We ran r2SCAN+rVV10 with HSE06 band edges on Mg on Na's site in Na3DyCl6 (P21/c) (site 2a at 0 0 0) (remark: further charges may be stable) and found that its emission linewidth at 300 K for hole capture by the 0 charge state is 0.54 eV.